Calculated properties

## ordered Sc0.5In0.25Al0.25N in C2/m, no. 12, -1.6% axial strain in the [100] direction
r2SCAN results
unit-cell parameter a: 10.14 Å
unit cell dimension b: 3.165 Å
c: 5.514 Å
density ρ: 5.485 g/cm^3
average nearest-neighbour interatomic distance: 2.162 Å
d_min(Sc–first shell): 2.170 Å

## PtIr3Ge2Si2 in Amm2, no. 38
r2SCAN results
density ρ: 13.97 g/cm^3
average nearest-neighbour interatomic distance: 2.486 Å
unit-cell parameter a: 3.746 Å
unit cell dimension b: 5.990 Å
c: 10.31 Å
average of the 6 shortest interatomic distances from the Ir site: 2.530 Å